Calculated properties

r2SCAN molecular dynamics predicts that the recoil ejection of SO from the surface of monolayer of MoS2, then modified (added O: 0.7 per nm²) (kick along the outward normal to the group SO as a whole, which has 3 S-Mo bonds to the surface and whose S lies 1.47 Å below the highest atom, 1.40 nm² cell at 0 K, one trajectory after a recoil of 4.398 eV) has a normal translational energy of SO at t = 14 fs of 2.76 eV, a normal translational energy of SO at t = 34.02 fs of 0.60 eV, a normal translational energy of SO at t = 91.02 fs of 0.15 eV and a normal translational energy of SO at t = 151.01 fs of 0.21 eV.